DFT results

formula & space group & system & method & remark & result \\
\hline
HfSi3C4 & Amm2 & - & r²SCAN & - & conduction-band effective mass 0.41 m0 \\
Cd2GeSiP4 & I-4 & - & DFT-LDA & - & harmonic mean of the directional hole effective masses 0.218 m0 \\
Sc6WO12 (scandium tungsten oxide) & R-3 & +5.4% shear strain between [1-100] and [0001] & TPSSh & - & computed E_g (direct) 4.333 eV \\
MgHf2 & C2/m & - & GGA-PBEsol & - & density of states N(E) averaged over approximately E_F ± 0.4 eV 0.665 states/eV per atom; maximum phonon frequency at Γ (simulation cell) 242.7 cm⁻¹ \\
Mo4Cu intermetallic & I4/m & - & r²SCAN & - & basal-plane ρ_e-ph at 300 K 46.10 μΩ cm; phonon-limited electrical resistivity ρ_c at 300 K 28.84 μΩ cm; e-ph coupling constant 0.896; electron mean free path at 300 K 2.825 nm \\
Sc3Ru3BP2 & P-62m & - & TM & - & density of states N(E) averaged over approximately E_F ± 0.2 eV 0.210 states/eV per atom \\
ZrSiNbN3 & P3m1 & - & optB88-vdW & doubtful: it includes the strain energy of another functional's geometry & heat of formation -1.01 eV/atom \\
LaAuPb intermetallic & P6_3mc & - & HSE & - & G_H 38.19 GPa; isotropic Young's modulus in the Voigt–Reuss–Hill (VRH) scheme 96.49 GPa; elastic constant C11 128.2 GPa; elastic constant C12 62.82 GPa; elastic constant C13 38.29 GPa; elastic constant C33 92.63 GPa \\
KYIn2Br6 & R3 & - & r²SCAN & without LO-TO splitting & ω_max(Γ) 182 cm⁻¹ \\
wurtzite beryllium selenide & - & +4.5% shear strain between [1-100] and [11-20] & GGA-PBEsol & - & elastic strain energy 5.751 meV/atom; shearing stress (τ) 2.408 GPa \\
LiC2HO2 & P-1 & +3% uniaxial strain along [100], other dimensions held & r²SCAN & - & static dielectric constant 4.4 \\
PrIrPt & Imma & - & GGA-PBEsol & - & density of states N(E) averaged over approximately E_F ± 0.2 eV 2.541 states/eV per atom; spin polarisation near the Fermi level 72.34 %; largest atomic spin magnetic moment 2.002 Bohr magnetons \\